Simulation summary

We ran r2SCAN+rVV10 on the nickel telluride Ni2Te (P4/nmm) and found that its shear modulus μ is 42 GPa and its tensile modulus is 114 GPa.
We ran r2SCANh on the copper nickel oxide CuNi2O4 (C2/m) and found that its formation energy per atom is -0.99 eV atom⁻¹.
When Rb2TeSe4 (C2/m) is calculated with r2SCAN, the shear modulus μ is 10 GPa and the tensile modulus is 25 GPa.
When the (112) surface of NbPdSi (Pnma) is calculated with LDA, the E_surf is 2.33 J/m2.
We ran r2SCAN on RbCa2Ta3O10 (P4/mmm) and found that its formation energy per atom is -3.14 eV atom⁻¹.
We ran PBEsol on the (01-12) face of cobalt nickel silicide CoNiSi4 (R-3m) (ISPIN = 1) and found that its E_surf is 1.50 J/m2.
When the ZnAlPS (010) surface (Pca2_1) is calculated with r2SCAN, the E_surf is 0.41 J/m2.
When the (103) face of CaAl4 intermetallic (I4/mmm) is calculated with r2SCAN, the E_surf is 0.82 J/m2.
We ran DD-r2SCANH on the erbium copper tungsten oxide ErCuW2O8 (P2/c) (remark: 4f levels left out) and found that its calculated Eg is 2.16 eV.
We ran HSE06 on Cu16Mg8PtGe7Te32 (I-42m) and found that its calculated Eg is 0.17 eV.
We ran HSE06 on the strontium scandium oxide Sr3Sc4O9 (R3) and found that its calculated direct gap Eg^dir is 5.13 eV.
We ran r2SCAN+D4 on ZnC4N2H14Br4 (P2_1/c) and found that its cell volume per atom is 11.3 Å3/atom.
We ran HSE06 on GeSi2O6 (C2) and found that its cell volume per atom is 13.3 Å3/atom.
When YCuAl intermetallic (P-62m) is calculated with r2SCAN, the average formation energy E_f for a vacancy set is 1.56 eV.
When the copper silicide CuSi64 (R-3m) is calculated with r2SCAN, the formation energy per atom is 0.03 eV atom⁻¹.
We ran r2SCAN on the thallium yttrium nitride TlY3N2 (P6_3/mmc) and found that its mass density is 7.29 g cm⁻³, its energy above the lowest-energy combination of other phases is 24 meV/atom, its cohesive energy Ec is 5.45 eV atom⁻¹ and its D(EF) is 0.30 per eV per atom.
When the cadmium zinc rhenium telluride Cd8Zn3ReTe12 (P1) is calculated with r2SCAN+rVV10, the largest local moment is 0.51 μ_B, the magnetic polarization J is 0.00 T and the energy of the lowest non-ferromagnetic order relative to the ferromagnetic state is -2 meV per magnetic atom.
When the silver mercury indium telluride AgHg2InTe4 (I-42m) is calculated with PBEsol, the formation energy per atom is -0.18 eV atom⁻¹.
When the (0001) face of SrLaIn intermetallic (P6_3/mmc) is calculated with r2SCAN, the work function φ is 2.31 eV.
When TiFe5 intermetallic (Cmmm) is calculated with r2SCAN, the formation energy per atom is -0.08 eV atom⁻¹.
We ran a search for surface states (r2SCAN+rVV10) on Ag2ZnSnSeS3 (Cm) (remark: may differ on a face or cut of like energy; a learned potential puts a cut that couldn't be used 0.11 J/m² lower) and found that its calculated in-gap extent of unoccupied surface states below the bulk CBM is 0.00 eV, its calculated extent of occupied surface states into the band gap is 0.00 eV and its calculated portion of the bandgap spanned by surface states is 0.00 eV.
We ran HSE06 on AlSb3O6 (Cmc2_1) and found that its calculated Eg is 4.24 eV.
When Sr2TeS (R-3m) is calculated with r2SCAN, the mass density is 4.30 g cm⁻³, the energy above the lowest-energy combination of other phases is 43 meV/atom and the cohesive energy Ec is 4.41 eV atom⁻¹.
As measured, Ba (A2, Im-3m) has a shear modulus of 4.86 GPa (298 K) and a Young's modulus of 12.8 GPa (298 K). When face-centered cubic barium is calculated with rev-vdW-DF2, the shear modulus μ is 4.1 GPa and the tensile modulus is 10.7 GPa.